Simulation summary

| Formula | Symmetry | Case | Method | Remark | Result |
|---|---|---|---|---|---|
| MnNi5AlGa | Fmm2 | - | GGA-PBEsol | - | ρ_calc 8.178 g/cm³; mean nearest-neighbour distance 2.463 Å; average distance from Ga to its 12 nearest neighbors 2.518 Å; average distance from Al to its 12 nearest neighbors 2.518 Å |
| Pd3CuO6 | Cmmm | neutral Cu interstitial, 30-atom cell | GGA-PBEsol | - | DOS within ~0.4 eV of EF 0.333 states/eV per atom |
| ZrPdGe | Pnma, #62 | titanium incorporated on the zirconium sublattice (TiZr), doped with 12.5% titanium | LDA | - | calculated HOMO-LUMO energy gap ΔEHL 0.000 eV |
| Ti3Ta2Ge3 | P63/mcm | neutral C interstitial, 32-atom cell | TM | - | DOS within ~0.4 eV of EF 0.582 states/eV per atom |
| Co3Si | P63/mmc | - | MS-B86bl | - | DOS within ~0.4 eV of EF 0.909 states/eV per atom |
| CrCo2 | Cmcm, #63 | (010)-oriented surface, t_film = 6.4 Å | AM05 | doubtful: it includes the strain energy of another functional's geometry | surface energy 3.76 J m⁻² |
| PuNTe | P4/nmm, #129 | neutral plutonium vacancy (VPu), periodic cell with 24 atoms | SOGGA11 | - | DOS within ~0.4 eV of EF 1.550 states/eV per atom; near-EF spin polarization 60.29 %; net spin magnetisation per cell 23.36 Bohr magnetons; largest local spin magnetic moment μ_spin 3.884 Bohr magnetons |
| InSbS3 | C2/m, #12 | two-dimensional crystal, 2-layer slab | HSE06+D3 | - | ionisation energy 6.20 eV |
| V3Cr2Ru | P4/mmm, #123 | (101)-oriented surface, t_film = 5.5 Å | LDA | - | work function Φ 3.80 eV |
| Cd5Zn2Se7 | R3m | Ag substituting for Cd (site 3 of 5), 20% Ag | HSE06 | - | calculated largest spacing between adjacent energy levels near the Fermi level 0.640 eV; calculated HOMO-LUMO energy gap ΔEHL 0.000 eV |
| TiTa2VC3 | R3m | - | optPBE-vdW | doubtful: the average over energy may be far from the value at the Fermi level itself, and can even change the other way | DOS within ~0.4 eV of EF 0.561 states/eV per atom |
| CrMo3Fe2 | Amm2, #38 | - | r²SCAN | doubtful | DOS within ~0.4 eV of EF 0.658 states/eV per atom; near-EF spin polarization 4.73 %; largest local spin magnetic moment μ_spin 2.797 Bohr magnetons |